When Zn at the Σ7 (321)[-111] symmetric tilt grain boundary in fcc Rh (substituting for Rh 3.4 Å from the boundary plane, one solute atom per 0.81 nm²) is calculated with r2SCAN (remark: this method missed its lab check), the E_seg relative to a substitutional site in bulk Rh (negative if bound) is -0.10 eV.